First-principles data

WPd2 in Immm, neutral Pd vacancy, 27-atom cell / GGA-PBEsol / D(E) averaged from about 0.4 eV below to about 0.4 eV above EF: 0.584 states/eV per atom
cubic perovskite NbBaO3, Zr_Nb defect, doped with 25% zirconium / r²SCAN / D(E) averaged from about 0.4 eV below to about 0.4 eV above EF: 0.255 states/eV per atom
tetragonal Zn3Pd4Mg in P4/mmm, No. 123 / GGA-PBEsol / D(E) averaged from about 0.4 eV below to about 0.4 eV above EF: 0.240 states/eV per atom / isotropic shear modulus μ (Hill approximation): 61.20 GPa / Young's modulus (Voigt–Reuss–Hill average): 161.5 GPa / second-order elastic constant C11: 219.3 GPa / second-order elastic constant C12: 106.3 GPa / second-order elastic constant C13: 129.3 GPa
tetragonal WGe2 in I4/mmm, No. 139, Au_W defect, site fraction 1/9 / GGA-PBEsol / D(E) averaged from about 0.4 eV below to about 0.4 eV above EF: 0.262 states/eV per atom
monoclinic In2Pd7Sr3 in C2/m, No. 12 / GGA-PBEsol / D(E) averaged from about 0.4 eV below to about 0.4 eV above EF: 0.430 states/eV per atom
Ba2In5Al2Ga in P-4m2 / GGA-PBEsol / D(E) averaged from about 0.4 eV below to about 0.4 eV above EF: 0.290 states/eV per atom / mixing energy relative to Ba2In5Al3 and Ba2In5Ga3 in the P-4m2 structure: -1.930 meV/atom
hexagonal Nb6TaC2N5 in P-6m2, No. 187, Pb_Nb defect (site 1 of 3), doped with 5.56% lead / GGA-PBEsol / D(E) averaged from about 0.4 eV below to about 0.4 eV above EF: 0.379 states/eV per atom
Fe4RhNi3 in Pmma / r²SCAN / D(E) averaged from about 0.4 eV below to about 0.4 eV above EF: 0.765 states/eV per atom / near-EF spin polarization: -61.71 % / maximum local spin moment: 3.117 Bohr magnetons
tetragonal Al10CuIrW4 in P4/mmm, No. 123 / GGA-PBEsol / D(E) averaged from about 0.4 eV below to about 0.4 eV above EF: 0.384 states/eV per atom
monoclinic PdTa2S6 in C2/m, No. 12 / r²SCAN+D3(BJ) / D(E) averaged from about 0.4 eV below to about 0.4 eV above EF: 0.097 states/eV per atom
tetragonal Al8CuPt2Ru in P422, No. 89, Co_Pt defect (next to 8 Al and 2 Cu), site fraction 1/8 / r²SCAN (remark: doubtful: the cells may differ in a second way, such as a distortion that only some of them made, so their differences needn't come from the stated change) / D(E) averaged from about 0.4 eV below to about 0.4 eV above EF: 0.366 states/eV per atom
orthorhombic Ru3Co2Ir4 in Immm, No. 71 / r²SCAN / D(E) averaged from about 0.4 eV below to about 0.4 eV above EF: 0.985 states/eV per atom